Simulation summary

optB88-vdW//r²SCAN+rVV10 gives the reaction MoCl5 → MoCl4* + Cl* at a full inhibitor layer of acetylacetone (enol) (bound by Hacac + OH* → C5H7O2* + H2O; 2.8 per nm²), less one molecule per cell, on wurtzite CoO(0001) with 5.7 bridging OH per nm² (a model of cobalt's native oxide) (1.40 nm² cell) (remark: not checked against measurements; a product has no bond to the surface, and might desorb; a surface atom is drawn up, over an unknown barrier; this method nearly closes the oxide's gap) an energy of the adsorbed products relative to the separated reactants of -3.50 eV.
r2SCAN meta-GGA gives a Ga atom (bonded to 4 O; 2.34 Å from the defect) at an O vacancy (charge +2; the missing O was bonded to 2 Ga and 1 Zn; nearest metals Zn at 2.1 Å, Ga at 2.3 Å, Ga at 2.8 Å, Zn at 3.1 Å and In at 3.1 Å) in amorphous In-Ga-Zn-O (In:Ga:Zn = 2:1:2) (remark: such values missed their lab check; a learned potential made the glass) a ⁷¹Ga QCC (C_Q) of 20.8 MHz and an EFG asymmetry parameter η of 0.20.
transition-state theory on r²SCAN+rVV10 gives bis(ethylcyclopentadienyl)ruthenium adsorbed on a full inhibitor layer of trichloro(propyl)silane (bound by Si(nPr)Cl3 → SiC3H7Cl2* + Cl*; 1.7 per nm²), less one molecule per cell, on TiN (100), bare (1.78 nm² supercell) (remark: not checked against measurements; with estimated vibrations) an Arrhenius activation energy for molecular desorption (250 °C) of 1.53 eV, a log10(A_des / s⁻¹) for molecular desorption at 250 °C of 18.2, a log10[k_des,mol (s⁻¹)] at 150 °C of 0.0, a log10[k_des,mol (s⁻¹)] at 250 °C of 3.5 and a log10[k_des,mol (s⁻¹)] at 350 °C of 5.8.
LAK on r²SCAN geometries gives a Zn atom (neighbours O at 1.98, 1.99, 1.99 and 2.04 Å; nearest metal Zn at 2.71 Å; 2.05 Å from the defect) at an O vacancy (charge +2; the missing O was bonded to 4 Zn; nearest metals Zn at 1.7 Å, Zn at 2.1 Å, Zn at 2.9 Å, Zn at 2.9 Å and Zn at 3.0 Å) in non-crystalline In-Zn oxide of metal composition In:Zn = 1:5 (remark: such values missed their lab check; a learned potential made the glass) a ⁶⁷Zn quadrupolar coupling constant C_Q of -12.2 MHz and an EFG asymmetry parameter η of 0.66.
RPBE ΔSCF on r²SCAN+rVV10 geometries predicts that an N atom (bonded to 3 Cu of the surface) of adsorbed atomic N on bare Cu(111) (coverage 1.14 per nm²) (remark: not checked against measurements) has a N 1s binding energy shift relative to N bonded to 3 H in gas-phase NH3, with the work function of the adsorbate-free surface added of -5.14 eV.
B3LYP-D4/C-PCM with no outer waters predicts that aqueous-phase [In(C5H7O2)(H2O)4]2+ (octahedral, singlet, ligand bound by 2 carbonyl O; ligand, in any protonation state: acetylacetonate) (remark: a structure keeps a stray imaginary mode) has a d(O–H) of the most positively charged hydrogen of 0.974 angstrom, a zero-point energy (ZPE) of 552.3 kJ/mol and a coordination number of indium of 6.
DFT (PBEsol) gives Mg on B's site in zinc-blende BP (F-43m) (charge -1) an on-site IFC of Mg (isotropic) of 14.8 eV/Å².
HSE06 hybrid DFT gives CrB4 (#71) (r2SCAN-relaxed structure, a < b < c) (remark: the lattice has imaginary phonons at 295 K in one or more functionals) a G/A (ballistic) across (111) of 0.119 ×10¹⁵ S/m².
harmonic transition-state theory on optB88-vdW//rev-vdW-DF2 predicts that the reaction Ru(C2H5)Cl3* → RuCl3* + C2H5* on Al-terminated RuAl(100) (remark: the same calculation in rev-vdW-DF2 missed its lab check on barriers) has a log10 of the rate constant of the forward reaction in s⁻¹ at 200 °C of -0.1, a log10 of the rate constant of the forward reaction in s⁻¹ at 300 °C of 2.4 and a log10 of the rate constant of the forward reaction in s⁻¹ at 400 °C of 4.1.
r2SCAN meta-GGA gives a regular Al-O bond near the interface of Al2O3 on cation-terminated In0.5Ga0.5As(001) (1.3 Å into the amorphous Al2O3 from interface 1, the upper cation-terminated (001) face of In0.5Ga0.5As against Al2O3, total charge 0, reaction: among the atoms of Al-O + H2, a step that breaks Ga-O, O-Al, O-Al and H-H and forms Ga-H, In-O and O-H) (remark: one path at one site in one model; the start differs between HSE06 and r2SCAN; not checked against measurements) a ΔE_IS vs. neutral site + H2(g) of 0.47 eV.
PBEsol on r²SCAN+rVV10 geometries gives Zr-doped rutile TiO2 (1 Zr replacing Ti in 8 formula units) (commensurately strained (101) thin film on MoO2, film space group P1, in the ideal rutile frame) (remark: not checked against measurements; for one orientation of the dopants) an average BEC of O along a of -2.67 e, a mean O BEC along b of -2.83 e and an avg. O Born effective charge (BEC, cc component) of -3.64 e.
r²SCAN+rVV10 predicts that t-phase ZrO2 (P42/nmc) with 3.12% Sr (cation-site basis) and 1.56% compensating O vacancies (O-site basis) (Zr31SrO63 SQS supercell, one configuration, matched to the polar phase's (111) plane at -1% biaxial strain, own lowest-energy orientation) (remark: not checked against measurements) has a short lattice constant of the pseudocubic cell of 5.093 angstrom, an intermediate axis length of the pseudocubic unit cell of 5.094 angstrom and a longest pseudocubic lattice constant of 5.200 angstrom.
HSE06 ΔSCF on r²SCAN+rVV10 geometries predicts that a Cl atom (bonded to Al) of intact adsorbed AlMe2Cl on (101) surface of α-cristobalite SiO2 with Si-CH3 groups at a coverage of 4.9 nm⁻² (adsorbate coverage of 0.61 per nm²) (remark: its lab check passed, but had no case like this) has a Cl 2p3/2 BE (vs. E_vac of the adsorbate-free surface, one-point calibration to experiment) of 203.26 eV.
RPBE//rev-vdW-DF2 predicts that the surface reaction Ta(CH3CH(CH2)CH3)F4(ads) → Ta(CH3C(CH2)CH3)F4(ads) + H(ads) on Al-terminated Al3Ta(110) (remark: the barrier may be too low, as DFT didn't follow the whole path) has an E_a from the adsorbed reactant of 0.62 eV.
DFT (PBEsol) predicts that layered hexagonal AlN alloyed with Mg and Zr (25% and 25% of the cation sublattice, respectively), flat layers imposed (fully relaxed Al24Mg12Zr12N48 supercell, one special quasi-random structure) (remark: not checked against measurements) has an a-axis length of 3.496 angstrom and a c lattice parameter of 4.344 angstrom.
optB88-vdW//r²SCAN+rVV10 predicts that the reaction [C4H10N]* + Hf(NMe2)4 → NMe2* + [C4H10N]Hf(NMe2)3 (Hf(NMe2)4 = tetrakis(dimethylamido)hafnium) at a full inhibitor layer of butylamine (bound by BuNH2 + OH* → C4H10N* + H2O; 4.2 per nm²), less one molecule per cell, on amorphous HfO2 with 6.7 OH per nm² (1.19 nm² cell) (remark: not checked against measurements; in the adsorbed product the ligand only bridges to the surface; one patch of a glass that a learned potential made) has an energy of the adsorbed products relative to the separated reactants of -0.76 eV.
transition-state theory on optB88-vdW//r²SCAN+rVV10 predicts that dicarbonyl(methylcyclopentadienyl)(nitrosyl)molybdenum adsorbed on a full inhibitor layer of butanethiol (bound by BuSH → C4H9* + S* + ½ H2; 2.7 per nm²), less one molecule per cell, on bare W(110) (1.48 nm² cell, gas at 10 Pa) (remark: not checked against measurements; with estimated vibrations) has a log10 of the equilibrium site occupancy (fraction of sites) by the intact molecule at 250 °C, neglecting reactions of -3.9.
rev-vdW-DF2//r²SCAN+rVV10 predicts that the reaction SiH4(g) → SiH3* + H* (dissociative adsorption; SiH3 goes to the As atom and H to the Ga atom) at a threefold atom at the trench's edge and the dimer atom that it bears (bare Ga and bare As) on clean GaAs(001)-β2(2×4) (2.55 nm² surface cell) (remark: r2SCAN+rVV10 missed its lab check on barriers) has an activation barrier from the adsorbed state of 1.12 eV, an E_TS relative to separated reactants of 0.83 eV, an E_a,rev of 1.31 eV and a maximum uphill energy along the reaction pathway, from any state to any later one of 1.12 eV.
r²SCAN+rVV10//rev-vdW-DF2 gives the splitting of surface-bound C6H6 into surface-bound cyclo[CCHCHCHCHCH] and one H adatom on the (111) face of molybdenum (remark: the same calculation in rev-vdW-DF2 missed its lab check) an E_a from the adsorbed reactant of 1.14 eV and a saddle-point energy with respect to the gaseous reactant of -1.13 eV.
ωB97X-D3(BJ) predicts that the reactant complex of the gas-phase ligand exchange PtCl2(CO)2 + BH3 → PtHCl(CO)2 + BH2Cl (singlet) has a r_B–Cl (bond formed during the reaction) of 2.09 angstrom and a Mayer bond order of the B–Cl bond formed in the reaction of 0.56.
HSE06 on r²SCAN+rVV10 geometries predicts that a free-standing (101) film of 4 cation layers cut from polar orthorhombic (Pca21) Hf0.5Zr0.5O2 (polar axis c, Hf and Zr in alternate planes, with 1 × (F⁻ added on the positive face and O replaced by F on the negative face) per 37 Å² cell) (remark: this method missed its lab check; the k-mesh can miss a band edge) has an ionization energy from the bulk VBM at the positive polar surface of 7.94 eV and a bulk-referenced ionization potential of the negatively polarized surface of 8.90 eV.
transition-state theory on rev-vdW-DF2//r²SCAN+rVV10 gives the reaction RuO4 → RuO3* + O* at a full inhibitor layer of hexafluoroacetylacetone (enol) (bound by Hhfac → C5HO2F6* + ½ H2; 2.5 per nm²) on clean Ru(0001) (A = 1.57 nm², P = 10 Pa) (remark: not checked against measurements; from a constrained structure, not a true saddle; its electronic state is in doubt; other bonds change too; the rate leaves out the wait in a deeper state, so may be far too fast; the top may be a constrained point on the way into the layer; with estimated vibrations) a lg(k_rev/s⁻¹), T = 250 °C of -26.0.
RPBE//rev-vdW-DF2 predicts that the dissociation of MoO(HCl)NCl2* into MoONCl2* and HCl* on Mo/N-terminated β-Mo2N(001) (remark: this method puts whole depositions too far uphill) has a reaction energy with each species adsorbed separately of -0.11 eV.
LAK ΔSCF on r²SCAN geometries predicts that a Ga atom (neighbours O at 1.81, 1.83, 1.86 and 1.97 Å; nearest metal Zn at 2.87 Å) in amorphous InGaZnO4 generated with a cooling rate of 3 K/ps (defect-free, melt-quenched sample 2) (remark: not checked against measurements; a learned potential made the glass) has a Ga 2p binding energy relative to the average for gallium in the defect-free film of -0.13 eV.
HSE06 + transition-state theory with a kT/h prefactor gives a C₃≡Si• defect near the nitrided SiO2/4H-SiC interface on the (0001) and (000-1) faces (0.7 Å into the 4H-SiC from interface 1, the Si face, (0001), of 4H-SiC against nitrided SiO2, total charge +1, reaction: Si-H + H on an anion → bare Si + H2) (remark: one path at one site in one model; this method missed its lab check) a log10(k_f/s⁻¹) with zero-point energy correction at 125 °C of 0.2 and a log10(k_f/s⁻¹) with zero-point energy correction at 400 °C of 5.6.
r²SCAN-D4//ωB97X-D3(BJ) predicts that the gas-phase dissociative ionization e⁻ + GaMe2(NHtBu) → GaMe2 + NHtBu⁺ (rearranged) + 2 e⁻ (remark: not checked against measurements) has a reaction threshold energy from thermochemistry at 0 K of 8.51 eV.
r²SCAN+rVV10 gives HNEt2 adsorbed on bare anatase TiO2(101) (not dissociated, surface concentration 0.86E14 cm-2) an E_ads (negative for stable adsorption) of -1.51 eV.
scalar-relativistic r²SCAN gives an isolated neutral Cu–Ru atom pair (b = 0 trajectory on the lowest electronic state found, as a function of relative translational energy) (remark: not checked against measurements) a r_min at 1000 eV of 0.607 angstrom and a r_min at 3000 eV of 0.4337 angstrom.
RPBE//rev-vdW-DF2 predicts that SiCl2I2 adsorbed on the Si-terminated C54 TiSi2(111) surface (remark: the same calculation in rev-vdW-DF2 missed its lab check) has an adsorption energy (negative values indicate binding) of 0.40 eV and a formation energy (gas-phase reference states: HCl, SiH4, HI, H2) of -2.10 eV.
PBE0-D3(BJ)//ωB97X-D3(BJ) gives the gas-phase dissociative electron attachment e⁻ + acnac → CH3NCCHC(O)CH3⁻ + CH3 (parent molecule: the neutral radical of the 4-methylamino-3-penten-2-onato ligand) (remark: not checked against measurements) a reaction threshold energy from thermochemistry at 0 K of 1.27 eV.
DD-r²SCAN predicts that the (O(i) + O(i)) complex in 4H-SiC (ground-state structure at each charge state q) (remark: not checked against measurements) has a V_rel (q = 0) of 16.2 Å^3, a rate of change of formation energy with (001) in-plane biaxial tensile strain at charge 0 of -381 meV/%, a dE_f/dε for uniaxial stress ∥ [100] (ε > 0 in tension, q = 0, min. over orientations) of -178 meV/% and a strain derivative of the defect formation energy for uniaxial stress along [100] (tensile strain positive), charge state 0, maximum over defect orientations of -100 meV/%.
scalar-relativistic LDA predicts that an isolated pair of neutral Zn and Bi atoms (lowest electronic state found, head-on collision, by centre-of-mass energy) (remark: not checked against measurements) has a r_min at 300 eV of 0.922 angstrom, a r_min at 1000 eV of 0.681 angstrom and a r_min at 3000 eV of 0.501 angstrom.